Simulation summary

L12 YTl3(111) surface, 8.1 Å film by r²SCAN (remark: doubtful) => D(E) averaged from about 0.2 eV below to about 0.2 eV above EF 0.637 states/eV per atom
tetragonal GdPdSb2 [P4/nmm] by GGA-PBEsol => a-axis lattice constant 4.387 Å, unit cell dimension c 9.499 Å, mass per unit volume 9.213 g/cc, average nearest-neighbor distance 2.921 Å, smallest interatomic separation 2.691 Å
monoclinic NaLa2TlSe2S2 [P2/m] by r²SCAN => ΔEf -1.9 eV/atom
orthorhombic VPd5(010) surface [Cmmm], 5.7 Å film by MEAM (force field) => surface formation energy 1.8 J m-2
FeGeO3 clinopyroxene(110) surface, 13.0 Å film by r²SCAN => workfunction 4.4 eV
trigonal Ti2Ru3Ga [P-3m1], neutral Ru vacancy (V_Ru) (next to 3 Ga and 5 Ti), 36-atom cell, from the pure elements by HSE (remark: doubtful: it includes the strain energy of another functional's geometry) => energy of formation 3.0 eV
LaRu2Ga2 [I4/mmm], Au substituting for Ru, 1 in 10 by GGA-PBEsol => substitution energy -1.1 eV
Al5Ga3As6Sb2 [Cm] by GFN1-xTB (tight binding) => atomic volume 23 Å³ per atom
monoclinic Mg2Cd4SSe5 [Pm], neutral Se vacancy (V_Se) (site 5 of 5), 48-atom cell, from the pure elements by GGA-PBEsol => energy of formation 3.3 eV
LaAgAl4Ge2 [R-3m], (10-10) surface, 4.9 Å film by GGA-PBEsol => average nearest-neighbor distance 2.590 Å, height difference between the highest and lowest nuclei in the film 4.597 Å, smallest interatomic separation 2.463 Å
orthorhombic Cd3Zn5Se8 [Pmm2], neutral Cd on the Zn site (Cd_Zn) (site 1 of 5), 32-atom cell by PBE0 => theoretical largest gap near EF 2.540 eV, theoretical energy gap between occupied and unoccupied states 2.540 eV
rhombohedral Pt2PdGe4(10-11) surface [R-3m], 10.2 Å film by r²SCAN+SOC (remark: doubtful: it includes the strain energy of another functional's geometry) => surface formation energy 0.8 J m-2
rhombohedral Pd3Te8 [R-3], neutral Te on the Pd site (Te_Pd), 33-atom cell, Pd-rich by PET-OMAD-S (machine-learned potential) => energy of formation 2.0 eV
monoclinic MgAgInSe3(010) surface [Cm], 8.5 Å film by LAK (remark: doubtful: it includes the strain energy of another functional's geometry) => surface formation energy 0.4 J m-2
tetragonal Cu2ZnGeTe4 [I-4], Cu-site Rh (Rh_Cu) (site 2 of 2), 1 in 8 by LDA (remark: doubtful: it includes the strain energy of another functional's geometry) => substitution energy 0.6 eV
tetragonal ScGeTaO6 [P42nm], Sc-site Ti (Ti_Sc), 1 in 4 by r²SCAN => a-axis lattice constant 4.638 Å, unit cell dimension c 9.096 Å, average of the 6 shortest interatomic distances from the doping site 2.041 Å, volumetric strain based on volume per atom -0.896 %
VMo3Ga2C2 [P3m1], (11-20) surface, 6.0 Å film by LDA (remark: doubtful: the average over energy may be far from the value at the Fermi level itself, and can even change the other way) => D(E) averaged from about 0.2 eV below to about 0.2 eV above EF 0.916 states/eV per atom
MgZnS2 [P3m1] by GGA-PBEsol => mean electronic dielectric constant ε∞ 5.044, zero-frequency electronic refractive index (directional average) 2.246, linear birefringence (e-ray index minus o-ray index) -0.019
tetragonal Cs2TeCl4Br2(101) surface [I4/mmm], 12.2 Å film by rSCAN => electron affinity 3.4 eV
rhombohedral MgZn2WO6 [R3], Zn-site In (In_Zn) (3-fold site), 1 in 8 by AM05 (remark: doubtful: it includes the strain energy of another functional's geometry) => substitution energy 1.2 eV
tetragonal HfTaFe2Ga10 [I4/mmm] by rSCAN => theoretical Eg 0.0 eV
Ti3GaC [C2/m], (110) surface, 5.9 Å film by r²SCAN => workfunction 3.1 eV
monoclinic AgTl2CrCl6 [C2/m], Tl-site In (In_Tl), 1 in 8 by r²SCAN+rVV10 => net spin magnetization integrated over the cell 12 Bohr magnetons, maximum local spin moment 2.825 Bohr magnetons
tetragonal W2Ag2CuAl3 [P4mm], neutral Cu on the Ag site (Cu_Ag), 32-atom cell by GGA-PBEsol => D(E) averaged from about 0.4 eV below to about 0.4 eV above EF 0.601 states/eV per atom